Calculated properties

DFT (r2SCAN) predicts that tetragonal Na4Mg4Pb3 in I4/mmm, tetragonal has a volume of 26 Å^3/atom.

r²SCAN+U predicts that triclinic CuFeGa4O8 in P-1, triclinic has a theoretical density of 5.95 g/cm3 and an E_hull (compound itself excluded from the hull) of 67 meV atom⁻¹.

r²SCAN+rVV10 predicts that cubic Cd8Te7Se in F-43m, cubic has a net magnetization of 0.0 Bohr magnetons per atom.

r²SCAN+U gives orthorhombic V4O9(OH) in Aem2, orthorhombic a net magnetization of 0.0 Bohr magnetons per atom.

r²SCAN+U predicts that NiZr2O5 in P21/c has a theoretical density of 5.99 g/cm3 and an E_hull (compound itself excluded from the hull) of 59 meV atom⁻¹.

r²SCAN+rVV10 gives AgHgSe2 in R-3m a heat of formation of -0.1 eV/atom.

r²SCAN+U predicts that Y3MnO6 in P2/c has a heat of formation of -3.5 eV/atom.

r²SCAN+U gives TaWO5 in P21/c a volume of 12 Å^3/atom.